- intermetallic TiAg (No. 51), -2.4% (010) biaxial strain: PBEsol magnetization M 0.47 μB per atom